DFT results

shorted PbZr$_{0.5}$Ti$_{0.5}$O$_3$-based FeCAP (P4mm phase, (001) orientation) with Al(001) electrodes, 16 cation planes thick, ending in (Zr,Ti)O2 below and PbO above, ordered alloy, fcc Al strained to fit the film, abrupt single-domain model, polarized away from the top interface
functional: TASK on r²SCAN+rVV10 geometries
remark: the same calculation in HSE06 missed its lab check
Φ$_n$ (P pointing away from the interface): 1.52 eV
electron barrier height for polarization directed toward the interface: 0.85 eV
φ$_{Bp}$ at the interface where P points from the electrode into the film: 1.89 eV
hole barrier height for polarization directed toward the interface: 2.56 eV